According to HSE12, Sc2TeSe (space group P4/mmm) has a density of states within about 0.2 eV of the Fermi energy of 0.438 states/eV per atom and a Fermi velocity averaged over the Fermi surface of 8.323 10⁵ m/s.
According to HISS, W2MoCo3 (space group Pmm2) (+2.4% biaxial strain in the (010) plane) (remark: doubtful: the k-mesh, or the interpolation on it, may be too coarse) has a density of states within about 0.2 eV of the Fermi energy of 0.677 states/eV per atom.
According to r²SCAN+D3(BJ)+SOC, Ba2Pt3HgSn4 (space group P-4m2) (remark: doubtful) has a density of states within about 0.2 eV of the Fermi energy of 0.413 states/eV per atom.
According to rMS-RPBEl, Pt3Ni4Cu (space group I4/mmm) (at 15 GPa) has a density of states within about 0.2 eV of the Fermi energy of 1.194 states/eV per atom, an electron spin polarization in an energy window around EF of -54.76 % and a largest on-site spin moment of 0.705 μB.
According to MS0, rock-salt ZrS (space group Fm-3m) (remark: doubtful) has a density of states within about 0.2 eV of the Fermi energy of 0.662 states/eV per atom.
At the r²SCAN level, the Fe-Ni-Zn-Sn compound FeNi4Zn2Sn (space group P4/mmm, #123) (remark: not the ground state) shows a density of states within about 0.2 eV of the Fermi energy of 0.549 states/eV per atom, an electron spin polarization in an energy window around EF of -35.99 % and a largest on-site spin moment of 3.208 μB.
At the vdW-DF3-opt1 level, Ti2Se3 (titanium selenide) (space group R-3m, #166) shows a density of states within about 0.2 eV of the Fermi energy of 0.866 states/eV per atom.
At the GGA-PBEsol level, delta-WN (space group P-6m2) (+6.75% shear strain between [0001] and [1-100]) shows a density of states within about 0.2 eV of the Fermi energy of 0.528 states/eV per atom, a Fermi velocity averaged over the Fermi surface of 6.547 10⁵ m/s, an E(ε) − E(0) of 16.51 meV per atom and a shearing stress of 7.409 GPa.
According to vdW-DF3-opt2, Zn2LaAuTe4 (zinc lanthanum gold telluride) (space group P2/m, #10) has a density of states within about 0.2 eV of the Fermi energy of 0.224 states/eV per atom.
According to GGA-PBEsol, SmFe2C2 (samarium iron carbide) (space group I4/mmm, #139) has a density of states within about 0.2 eV of the Fermi energy of 1.929 states/eV per atom, an electron spin polarization in an energy window around EF of 70.41 %, a Voigt–Reuss–Hill shear modulus of 90.11 GPa, a Hill Young's modulus EH of 223.5 GPa, a c11 of 301.7 GPa and a c12 of 62.19 GPa.
At the r²SCAN+SOC level, Nb8Si (niobium silicide) (space group I4/mmm, #139) shows a density of states within about 0.2 eV of the Fermi energy of 0.951 states/eV per atom.
According to r²SCAN-L, the Cu-Ag compound Cu7Ag2 (space group P-31m, #162) (+4.5% [0001]/[1-100] shear strain) has a density of states within about 0.2 eV of the Fermi energy of 0.266 states/eV per atom.